DFT results

| formula | functional | result |
|---|---|---|
| cubic KBr(110)/half-Heusler YPtSb(110) junction, fit 3 | r2SCAN+rVV10 with HSE06 band edges | valence band lineup (KBr measured from YPtSb) -4.45 eV; conduction band lineup (KBr measured from YPtSb) 0.420 eV |
| tetragonal SnO2(101)/monoclinic AlNbO4(20-1) junction | r2SCAN+rVV10 with HSE06 band edges | valence band lineup (SnO2 measured from AlNbO4) -0.811 eV; conduction band lineup (SnO2 measured from AlNbO4) -3.07 eV |
| cubic BaS(100)/trigonal CaMg2As2(0001) junction | r2SCAN+rVV10 with HSE06 band edges | valence band lineup (BaS measured from CaMg2As2) -1.73 eV; conduction band lineup (BaS measured from CaMg2As2) -0.512 eV |
| cubic Li2Te(111)/monoclinic Ga2Se3(010) junction | r2SCAN+rVV10 with HSE06 band edges | valence band lineup (Li2Te measured from Ga2Se3) -0.0379 eV; conduction band lineup (Li2Te measured from Ga2Se3) 0.826 eV |
| trigonal MgBr2(0001)/cubic SiGe(110) junction | r2SCAN+rVV10 with HSE06 band edges | valence band lineup (MgBr2 measured from SiGe) -2.96 eV; conduction band lineup (MgBr2 measured from SiGe) 1.49 eV |
| cubic LiI(110)/monoclinic Ba2TiO4(10-1) junction | r2SCAN+rVV10 with HSE06 band edges | valence band lineup (LiI measured from Ba2TiO4) 1.17 eV; conduction band lineup (LiI measured from Ba2TiO4) 0.366 eV |
| orthorhombic CaCl2(110)/monoclinic As2Se3(010) junction, fit 2 | r2SCAN+rVV10 with HSE06 band edges | valence band lineup (CaCl2 measured from As2Se3) -2.84 eV; conduction band lineup (CaCl2 measured from As2Se3) 2.24 eV |
| hexagonal ZnO(11-20)/mullite-type Bi2Al4O9(100) junction, fit 2 | r2SCAN+rVV10 with HSE06 band edges | valence band lineup (ZnO measured from Bi2Al4O9) 0.596 eV; conduction band lineup (ZnO measured from Bi2Al4O9) -0.742 eV |
| F-43m GaAs(110) on Cm ScAl3N4(010) [wurtzite (11-20)] | r2SCAN+rVV10 with HSE06 band edges | valence band lineup (GaAs measured from ScAl3N4) 2.05 eV; conduction band lineup (GaAs measured from ScAl3N4) -1.68 eV |
| cubic SrSe(100)/cubic AlSb(110) junction, fit 2 | r2SCAN+rVV10 with HSE06 band edges | valence band lineup (SrSe measured from AlSb) -0.976 eV; conduction band lineup (SrSe measured from AlSb) 0.410 eV |
| cubic BN(100)/orthorhombic CsPbBr3(010) junction | r2SCAN+rVV10 with HSE06 band edges | valence band lineup (BN measured from CsPbBr3) -0.621 eV; conduction band lineup (BN measured from CsPbBr3) 3.50 eV |
| cubic CdSe(111)A/rhombohedral ZnGeO3(0001) junction | r2SCAN+rVV10 with HSE06 band edges | valence band lineup (CdSe measured from ZnGeO3) 2.14 eV; conduction band lineup (CdSe measured from ZnGeO3) -0.933 eV |